Calculated properties

adsorbate-free Co(0001), C atom (bonded to O, and to 3 Co of the surface) of intact adsorbed CO, θ = 1.19 nm⁻² by PBEsol ΔSCF on r²SCAN+rVV10 geometries → C 1s binding energy (referenced to the Fermi level, calibrated to one measured line) 285.32 eV
fluorinated monoclinic HfO2(001), with 7.6 bridging F per nm², C atom (bonded to 3 H and N; one of 2 alike) of intact adsorbed HNMe2, coverage 0.95 per nm² by HSE06 ΔSCF on r²SCAN+rVV10 geometries (remark: its lab check passed, but had no case like this; one of several forms of this termination; the surface is metastable, as it has a lower form) → C 1s binding energy (referenced to the vacuum level of the adsorbate-free surface, calibrated to one measured line) 291.51 eV